Calculations on Ti3NiAgAl (I4/mmm, no. 139) with PBEsol yield a transverse speed of sound in a polycrystal of 2.852 km/s and an elastic Debye temperature of 385.3 K.

Calculations on Ca2Ta2Ni11Pd (I4/mmm, no. 139) with MACE-MPA-0 (machine-learned potential) yield a transverse speed of sound in a polycrystal of 2.503 km/s and an elastic Debye temperature of 348.9 K.

With PET-OMAD-S (machine-learned potential), we obtain for Lu3Te2SeH3 (R32, no. 155) a transverse speed of sound in a polycrystal of 2.068 km/s and an elastic Debye temperature of 266.3 K.

Calculations on V4CuAgGa2 (Pm) with MACE-MPA-0 (machine-learned potential) yield a transverse speed of sound in a polycrystal of 2.244 km/s and an elastic Debye temperature of 311.2 K.

Calculations on Cd4Hg4TeS7 (P1) with PET-OMat-S (machine-learned potential) yield a transverse speed of sound in a polycrystal of 1.601 km/s and an elastic Debye temperature of 177.2 K.

With PBEsol, we obtain for CsRbSb2S4 (C2, no. 5) a transverse speed of sound in a polycrystal of 1.263 km/s and an elastic Debye temperature of 130.1 K.

Calculations on Sc3MnAl3Si2 (P-62m) with PBEsol (remark: not the ground state) yield a transverse speed of sound in a polycrystal of 4.564 km/s and an elastic Debye temperature of 590.5 K.

Calculations on Mg4Nb4FeRu3Ni4 (P-43m) with PET-OMat-S (machine-learned potential) yield a transverse speed of sound in a polycrystal of 2.485 km/s and an elastic Debye temperature of 340.3 K.

With MACE-MPA-0 (machine-learned potential), we obtain for Hf5TiZr2O2 (I4/mmm) a transverse speed of sound in a polycrystal of 2.168 km/s and an elastic Debye temperature of 277.6 K.

Calculations on Ta4Nb4Pb (Imm2, no. 44) with SevenNet-0 (machine-learned potential) yield a transverse speed of sound in a polycrystal of 1.224 km/s and an elastic Debye temperature of 156.1 K.

Calculations on NaAg3ZrSe3S (R3m, no. 160) with r2SCAN yield a transverse speed of sound in a polycrystal of 1.511 km/s and an elastic Debye temperature of 168.1 K.

With PET-MAD-S 1.6 (machine-learned potential), we obtain for Cs4CuAgAs2 (C2/m, no. 12) a transverse speed of sound in a polycrystal of 1.206 km/s and an elastic Debye temperature of 121.6 K.

Calculations on Ti5Co7 (P-3m1, no. 164) with r2SCAN (remark: doubtful) yield a transverse speed of sound in a polycrystal of 2.540 km/s and an elastic Debye temperature of 364.1 K.

Calculations on ZrNbVGe6 (P2, no. 3) with PET-OMat-S (machine-learned potential) yield a transverse speed of sound in a polycrystal of 3.329 km/s and an elastic Debye temperature of 430.7 K.

Calculations on Mg4CeNdSi4 (I4/mmm) with SevenNet-0 (machine-learned potential) yield a transverse speed of sound in a polycrystal of 2.840 km/s and an elastic Debye temperature of 343.9 K.

Calculations on Sc2Pd8Zn2InGa3 (Immm) with MACE-MPA-0 (machine-learned potential) (remark: doubtful: it relaxed to a cell whose proportions differ from the given one's by over 8%) yield a transverse speed of sound in a polycrystal of 1.827 km/s and an elastic Debye temperature of 244.3 K.

Calculations on PdNi5 (P-62m, no. 189) with PBEsol yield a transverse speed of sound in a polycrystal of 2.733 km/s and an elastic Debye temperature of 408.9 K.

With PET-MAD-S 1.6 (machine-learned potential), we obtain for Cd3Zn2TeSe4 (Cm) a transverse speed of sound in a polycrystal of 1.864 km/s and an elastic Debye temperature of 206.5 K.

With PET-OMat-S (machine-learned potential), we obtain for Cs2K4IBr5 (Cmmm, no. 65) a transverse speed of sound in a polycrystal of 1.392 km/s and an elastic Debye temperature of 129.9 K.

With PBEsol, we obtain for MnCoAl (P4/nmm, no. 129) a transverse speed of sound in a polycrystal of 4.202 km/s and an elastic Debye temperature of 620.0 K.

With r2SCAN, we obtain for MgGaAlSe2TeS (P1, no. 1) a transverse speed of sound in a polycrystal of 2.287 km/s and an elastic Debye temperature of 254.2 K.

With PET-OMat-S (machine-learned potential), we obtain for Ti3MoAlCo (Amm2, no. 38) a transverse speed of sound in a polycrystal of 3.119 km/s and an elastic Debye temperature of 420.2 K.

Calculations on Co3IrAlGa3 (Pmmm) with PET-OMat-S (machine-learned potential) yield a transverse speed of sound in a polycrystal of 2.585 km/s and an elastic Debye temperature of 371.5 K.

Calculations on Al4Te3S3 (Cm, no. 8) with PET-OMat-S (machine-learned potential) yield a transverse speed of sound in a polycrystal of 2.305 km/s and an elastic Debye temperature of 248.3 K.

With PET-OMat-S (machine-learned potential), we obtain for Mg2Hf3ZrIn2 (Fmmm, no. 69) a transverse speed of sound in a polycrystal of 2.256 km/s and an elastic Debye temperature of 269.0 K.

With MACE-MPA-0 (machine-learned potential), we obtain for CrMoRu6Al4 (Amm2) a transverse speed of sound in a polycrystal of 3.849 km/s and an elastic Debye temperature of 531.8 K.

With MACE-MPA-0 (machine-learned potential), we obtain for Y5GaGe3 (Cm) a transverse speed of sound in a polycrystal of 2.862 km/s and an elastic Debye temperature of 326.0 K.

With MACE-MPA-0 (machine-learned potential), we obtain for YScC3N6 (Cm, no. 8) a transverse speed of sound in a polycrystal of 3.645 km/s and an elastic Debye temperature of 528.9 K.

Calculations on In2Cu2Hf2SeS5 (Pm) with PET-OMat-S (machine-learned potential) yield a transverse speed of sound in a polycrystal of 1.852 km/s and an elastic Debye temperature of 216.5 K.

With MACE-MPA-0 (machine-learned potential), we obtain for FeCoNi8 (P4/m, no. 83) a transverse speed of sound in a polycrystal of 3.382 km/s and an elastic Debye temperature of 504.6 K.

With PET-OMAD-S (machine-learned potential), we obtain for La3YAu4Ge4 (C2/m, no. 12) a transverse speed of sound in a polycrystal of 1.987 km/s and an elastic Debye temperature of 234.1 K.

Calculations on MnFe3CoNi (P4mm, no. 99) with PBEsol (remark: doubtful) yield a transverse speed of sound in a polycrystal of 3.665 km/s and an elastic Debye temperature of 553.3 K.